Formula & Space group & Case & Functional & Result \\
\hline
barium gallium oxide BaGa$_{4}$O$_{7}$ & #15 & - & DFT (r2SCAN) & lattice thermal conductivity along the most conductive direction at 300 K (r2SCAN) 6.18 W m⁻¹ K⁻¹ \\
MgGa$_{2}$SiN$_{4}$ & #31 & temperature: 300 & DFT (r2SCAN) & lattice thermal conductivity along the most conductive direction at 300 K (r2SCAN) 80.55 W m⁻¹ K⁻¹; κ$_{L}$ (avg., isotopically pure, 300 K, r2SCAN-BTE) 80.08 W m⁻¹ K⁻¹; 4ph scattering rate Γ$_{4ph}$ normalised by the total rate for heat-carrying modes at 300 K (BTE with r2SCAN force constants) 2.0 %; phonon MFP at 50% of cumulative κ$_{L}$ at 300 K from the Boltzmann transport equation with r2SCAN 450.1 nm; BTE-calculated LTC along the a axis at 300 K using r2SCAN 80.55 W m⁻¹ K⁻¹; phonon thermal conductivity along b at 300 K from r²SCAN Boltzmann transport calculations 71.42 W m⁻¹ K⁻¹ \\
ordered In$_{0.5}$GaAl$_{0.5}$O$_{3}$ & #15 & - & DFT (r2SCAN) & lattice thermal conductivity along the most conductive direction at 300 K (r2SCAN) 16.79 W m⁻¹ K⁻¹ \\
BaSiO3 & P212121 & - & DFT (r2SCAN) & lattice thermal conductivity along the most conductive direction at 300 K (r2SCAN) 2.41 W m⁻¹ K⁻¹ \\
magnesium aluminum oxide MgAl$_{10}$O$_{16}$ & #160 & - & DFT (r2SCAN) & lattice thermal conductivity along the most conductive direction at 300 K (r2SCAN) 26.04 W m⁻¹ K⁻¹ \\
strontium zirconium oxide SrZrO$_{3}$ & #62 & - & DFT (r2SCAN) & lattice thermal conductivity along the most conductive direction at 300 K (r2SCAN) 3.90 W m⁻¹ K⁻¹ \\
Ca5Ga2As6 & Pbam & - & DFT (r2SCAN) & lattice thermal conductivity along the most conductive direction at 300 K (r2SCAN) 3.82 W m⁻¹ K⁻¹ \\
Sr$_{2}$ZnSi$_{2}$O$_{7}$ & #113 & - & DFT (r2SCAN) & lattice thermal conductivity along the most conductive direction at 300 K (r2SCAN) 2.49 W m⁻¹ K⁻¹ \\